Computed values

hydroxylated α-cristobalite SiO2(101) (single silanols, 4.9 OH/nm²), band of the Si-O stretch of O bonded to Hf and Si (mixed with the Hf-O stretch of O bonded to Hf and Si; one mode per cell) at the reacting site before the step O-HfCl2(OH)* + H2O → O-HfCl(OH)2* + HCl (earlier: HfCl4 binds at O-H and loses Cl as HCl, then H2O replaces the grafted group's Cl with OH, releasing HCl), simulation cell of 1.6 nm² by r2SCAN+rVV10 → avg. bond length (stretching bonds) 1.622 Å, Cartesian IFC between the bonded atoms in the bond direction 23.7 eV/Å², fraction of the band's vibrational character from the assigned motion 44 %